Calculated properties

BaTa9Nb4Bi2 [P4/nmm, #129] (treated as non-magnetic) was studied in r2SCAN, where its crystal density equals 11.67 g cm⁻³, its cohesive energy equals 6.56 eV per atom and its density of states at the Fermi energy equals 1.044 per eV per atom.